Calculated properties

## Ga<sub>2</sub>AlPAs<sub>2</sub> (space group P3m1, No. 156), Te on the As site (next to 4 Ga), 1 in 8
PET-OMat-S (machine-learned potential) results
ΔE<sub>sub</sub>: 0.5 eV

## PtS<sub>2</sub> (space group P-3m1, No. 164), Cl on the S site, under -0.8% of biaxial strain in the (0001) plane, 1 in 18
DFT (LDA) results
remark: doubtful: it includes the strain energy of another functional's geometry
ΔE<sub>sub</sub>: 0.5 eV

## In<sub>4</sub>P<sub>3</sub>As (space group P1, No. 1), Pb on the In site (site 1 of 4), 1 in 16
PBE+rVV10L results
remark: doubtful: it includes the strain energy of another functional's geometry
ΔE<sub>sub</sub>: 1.3 eV

## Ga2AlP3 (space group P63mc), Se substituting for P (next to 3 Al and 1 Ga), 1 in 18
DFT-r2SCAN results
remark: doubtful: it includes the strain energy of another functional's geometry
ΔE<sub>sub</sub>: 0.8 eV

## TaIrO4 (space group Pmn21), La substituting for Ta, 1 in 4
DFT-PBEsol results
ΔE<sub>sub</sub>: -1.8 eV

## Sn<sub>2</sub>PtS<sub>4</sub>Se<sub>2</sub>, P on the Se site in a sheet, 1 in 6
SevenNet-l3i5 (machine-learned potential) results
ΔE<sub>sub</sub>: 0.6 eV

## elpasolite Cs<sub>2</sub>LiYCl<sub>6</sub>, Tl on the Cs site, 1 in 8
DFT-r2SCAN results
ΔE<sub>sub</sub>: 2.5 eV

## TiPt<sub>3</sub>SSe<sub>7</sub> (space group Pm, No. 6), Te on the Se site (site 2 of 7), 1 in 14
PBE+D3(BJ) results
remark: doubtful: it relaxed to a cell whose proportions differ from the given one's by over 8%
ΔE<sub>sub</sub>: 0.2 eV

## Te (space group P3<sub>1</sub>21, No. 152), I on a lattice site, 1 in 27
WC results
remark: doubtful: it includes the strain energy of another functional's geometry
ΔE<sub>sub</sub>: 0.0 eV

## GaBNSb (space group R3m, No. 160), Si on the B site, 1 in 7
PET-OMat-S (machine-learned potential) results
remark: doubtful: it includes the strain energy of another functional's geometry
ΔE<sub>sub</sub>: 0.8 eV

## SnGe<sub>2</sub>SiO<sub>8</sub> (space group C2/m, No. 12), Al on the Sn site, 1 in 4
DFT-r2SCAN results
remark: doubtful
ΔE<sub>sub</sub>: -2.5 eV

## K<sub>2</sub>NaCl<sub>3</sub> (space group P-3m1, No. 164), Hg on the Na site, 1 in 4
DFT-PBE results
ΔE<sub>sub</sub>: 3.4 eV

## BeCd<sub>3</sub>Zn<sub>2</sub>S<sub>6</sub> (space group P3m1, No. 156), Bi on the Cd site (site 1 of 3), 1 in 9
PET-OMat-S (machine-learned potential) results
ΔE<sub>sub</sub>: 2.1 eV

## LiCuAg<sub>6</sub>O<sub>4</sub> (space group C2, No. 5), N on the O site, 1 in 8
DFT-PBE results
ΔE<sub>sub</sub>: 2.9 eV

## Y<sub>3</sub>AlN<sub>4</sub> (space group R-3m, No. 166), O on the N site (next to 6 Y), 1 in 16
DFT-PBEsol results
ΔE<sub>sub</sub>: -3.2 eV

## CoVTe4 (space group P-6m2, hexagonal), W_V, 1/4 substitution
rev-vdW-DF2 results
ΔE<sub>sub</sub>: 0.9 eV

## Zr<sub>3</sub>TiO<sub>8</sub> (space group I-42m, No. 121), Hf on the Zr site (8-fold site), 1 in 12
PET-OMat-S (machine-learned potential) results
ΔE<sub>sub</sub>: -0.3 eV

## MgTaNbO<sub>6</sub> (space group P-42<sub>1</sub>m, No. 113), W on the Nb site, 1 in 4
DFT-r2SCAN results
remark: doubtful
ΔE<sub>sub</sub>: 2.8 eV

## Cs<sub>3</sub>AlF<sub>6</sub> (space group Fm-3m, No. 225), O on the F site, 1 in 24
DFT-PBE results
ΔE<sub>sub</sub>: 4.2 eV

## TiAu<sub>2</sub> (space group I4/mmm, No. 139), Nb on the Ti site, 1 in 9
DFT-PBEsol results
ΔE<sub>sub</sub>: 1.2 eV

## CSi3 (space group P-4m2), P substituting for Si (next to 2 C), 1 in 24
PET-OMat-S (machine-learned potential) results
ΔE<sub>sub</sub>: 0.6 eV

## cubic BSb, C on the B site, 1 in 27
DFT-PBEsol results
ΔE<sub>sub</sub>: 2.2 eV

## Ru, Co on a lattice site, 1 in 36
DFT-PBE results
ΔE<sub>sub</sub>: 0.4 eV

## K<sub>4</sub>Na<sub>4</sub>AsPCl<sub>2</sub> (space group Pm, No. 6), Te on the Cl site (site 2 of 2), 1 in 4
DFT-r2SCAN results
ΔE<sub>sub</sub>: 0.9 eV